First-principles data

KMn3S6 (space group P-3m1, No. 164); r²SCAN+DMFT at 600 K with a fixed double counting; magnetic-ion character at the poorer band edge in DMFT, set to 0 if gapless or if a wide band determines the gap 0.00 %
Rb2Te5 (space group C2/m); r²SCAN+rVV10; formation energy per atom -0.64 eV atom⁻¹
Fe3Ir8 (space group C2/m, No. 12); r²SCAN; mean atomic volume 13.7 Å^3/atom
Zn2TeSe (space group P-4m2, No. 115); r²SCAN; G 27 GPa; E 70 GPa
RbK2Au3Sb2 (space group R-3m, No. 166); r²SCAN+rVV10; G 13 GPa; E 32 GPa
Co4ZnSi3 (space group R3, No. 146); r²SCAN+DMFT at 600 K with a fixed double counting; magnetic-ion character at the poorer band edge in DMFT, set to 0 if gapless or if a wide band determines the gap 0.00 %; average long-lived magnetic moment of the Co atoms from DMFT 0.21 μB
Ta3Nb2B6(111) slab (space group Cmmm, No. 65); r²SCAN; work function 4.26 eV
Mn5Fe (space group Cmmm), (100) surface; r²SCAN; surface energy γ 1.77 J/m2
Ba4Ir2O9 (space group P-3m1); PBEsol+DMFT at 600 K; magnetic-ion character at the poorer band edge in DMFT, set to 0 if gapless or if a wide band determines the gap 0.00 %
Ag2ZnSiTe4 (space group I-4), (102) surface; r²SCAN; surface energy γ 0.34 J/m2
Bi3ScO6 (space group R-3, No. 148); r²SCAN; density 7.95 g/cm³; decomposition energy (negative if stable) 59 meV atom⁻¹; atomization energy per atom 4.66 eV atom⁻¹
CaAu6Bi2 (space group P3m1, No. 156); ab initio molecular dynamics (r²SCAN, at a learned potential's melting point); AIMD crystal volume at the calculated melting temperature 22.10 Å^3/atom